compound  symmetry  case  method  remark  result
Hg₄SSe₃  Pmm2  As_Se center (site 1 of 2), 1 out of 12  HSE06  doubtful: it includes the strain energy of another functional's geometry  substitution energy 1.61 eV
CaMgC₃  Pmn2₁  -  AM05  -  vt (polycrystal) 3.434 km s⁻¹; Debye temperature derived from elastic moduli 470.9 K
In₄AlAs₅  Cm  -  r²SCAN  -  a-axis lattice constant 7.367 Å; cell parameter along the b axis 21.29 Å; lattice constant c 4.255 Å
auricupride (AuCu₃)  -  -  r2SCAN+SOC  -  DOS near EF (about ±0.4 eV) 0.284 states/eV per atom
Ti5Co6Ni  C2/m  neutral Co-on-Ti antisite (site 1 of 3), 24-atom cell  r2SCAN+rVV10  -  DOS near EF (about ±0.4 eV) 0.652 states/eV per atom; spin polarisation near the Fermi level -1.51 %; total spin moment per cell 10.65 μ_B; maximum local spin moment 2.072 μ_B
TiPd5Si  P4/mmm  neutral Ti-on-Si antisite, 28-atom cell  r2SCAN+SOC  -  DOS near EF (about ±0.4 eV) 0.356 states/eV per atom
Cd₄Se₃Te  P4̄m2  Cl_Se center (site 2 of 2), 1 out of 12  PBEsol+D3(BJ)  -  theoretical max. energy gap near EF 0.338 eV; theoretical HOMO-LUMO gap 0.000 eV
GdP5  P21/m  -  r²SCAN  -  maximum local spin moment 7.066 μ_B
InGa₂TeSe₂  P3m1  V_Ga⁰ center (next to 1 In and 3 Se), 48 atoms/cell  r2SCAN+D3(BJ)  -  theoretical HOMO-LUMO gap 0.000 eV
Na₂PdS₂  Cmc2₁  Ca_Na center (7-fold site), 1 out of 12  r²SCAN  -  substitution energy -1.30 eV
sodium hydrosulfide (NaHS)  R3m  (112̄0) surface, 15.5 Å slab  PET-MAD-S 1.6 (machine-learned potential)  -  γ_surf 0.29 J/m²
infinite-layer SrCuO₂  -  Ca_Sr center, 1 out of 8  HSE06  -  DOS near EF (about ±0.4 eV) 0.141 states/eV per atom
(100)-oriented HfTi₂N₂ surface  Immm  9.3 Å slab  GGA-PBEsol  -  DOS near EF (about ±0.2 eV) 0.635 states/eV per atom
(112̄0)-oriented CoPd₂Ni surface  R3m  5.3 Å slab  GGA-PBEsol  -  mean distance to the closest neighbouring atom 2.421 Å; slab thickness between the outermost nuclei 4.117 Å; shortest interatomic distance d_min 2.333 Å
MnPd₂O₆  P3̄1m  ultrathin sheet, 2-layer  rVV10  -  ionization potential (IP) 7.66 eV
H₂HgNCl  Pmma  -  LDA  doubtful: it includes the strain energy of another functional's geometry  enthalpy of formation -0.56 eV/atom
(101̄1)-oriented SrMn₂F₆ surface  P3̄1m  3.5 Å slab  optB88-vdW  -  ionization potential (IP) 4.54 eV
Ru3Ga2Al  -  (010) film, about 13 Å thick ({110} on the underlying cubic axes), with Si for the outermost Ga  WC  -  E_vac − EF 4.73 eV
ZnAl₄As₄Se  R3m  -  vdW-DF3-opt2  -  directionally averaged hole effective mass (harmonic mean) 0.277 mₑ
La₂Ir₃CuAl₄  C222  -  HSE06  -  DOS near EF (about ±0.4 eV) 0.549 states/eV per atom
Sn₄S₆SeTe  P3m1  Ta_Sn center (site 4 of 4), 1 out of 16  r2SCAN+D3(BJ)-ATM  -  substitution energy -1.49 eV
CuMn₄GaSe₈  I4̄m2  Ga_Mn⁰ center, 28-site supercell, all Δμ = 0 relative to the elemental phases  r2SCAN+rVV10  doubtful: it includes the strain energy of another functional's geometry  formation enthalpy 0.71 eV
NbNi₂Si₂  I4/mmm  Cu_Ni center, 1 out of 10  GGA-PBEsol  -  substitution energy 0.80 eV
(110)-oriented Ti₅Pd surface  P4/mmm  4.1 Å slab  PET-OMat-S (machine-learned potential)  -  γ_surf 1.44 J/m²
rubidium indium molybdate (RbInMo₂O₈)  P3̄m1  V_Mo⁰ center, 36 atoms/cell  r²SCAN  -  mean radial shift ⟨Δr⟩ of the defect's first neighbours (negative if inward) -0.423 Å; maximum atomic displacement in the host lattice 0.991 Å
YPd₆Al  P4/mmm  Y_Pd⁰ center (next to 8 Pd and 4 Y), 32 atoms/cell  r²SCAN  -  mean radial shift ⟨Δr⟩ of the defect's first neighbours (negative if inward) 0.049 Å; maximum atomic displacement in the host lattice 0.198 Å
ScNiAlN  P4/nmm  -  PET-OMat-S (machine-learned potential)  -  elastic modulus C44 71.72 GPa; Poisson's ratio (Voigt–Reuss–Hill average) 0.312; isotropic aggregate VP 6.849 km s⁻¹; vt (polycrystal) 3.580 km s⁻¹; Debye temperature derived from elastic moduli 506.8 K
iron dititanate (FeTi₂O₅)  P1̄  S_O center (next to 2 Fe and 2 Ti), 1 out of 20  PBEsol+DMFT  -  largest lasting magnetic moment of any d shell in the paramagnetic regime 3.809 μ_B; maximum instantaneous local moment of a d shell 3.841 μ_B
Ga₉NAs₈  P31m  V_Ga⁰ center (site 2 of 4), 36-site supercell, all Δμ = 0 relative to the elemental phases  r2SCAN+D4  doubtful  formation enthalpy 3.13 eV
Ag₂Ga₂Se₃Po  C2  V_Se⁰ center (site 1 of 2), 32-site supercell, all Δμ = 0 relative to the elemental phases  HSE06  -  formation enthalpy 2.46 eV
Cd₂HgS₃  P6₃mc  S_Hg⁰ center, 36-site supercell, all Δμ = 0 relative to the elemental phases  PET-OMat-S (machine-learned potential)  -  formation enthalpy 1.86 eV
Ba₃SrS₂H₄  Cm  -  HSE06  doubtful: it includes the strain energy of another functional's geometry  energy of mixing ΔE_mix (reference states: Ba₂SH₂ and Sr₂SH₂, both in space group P3̄m1) 9.801 meV/atom